Computed values

1. C₄H₆N₄O₃Te₂ [P-1]: rVV10 mean electron mass 1.45 m_e
2. Y₆CAs₂S₃ [C2/m]: r2SCAN meta-GGA density of states within about 0.4 eV of the Fermi level 0.255 states/eV per atom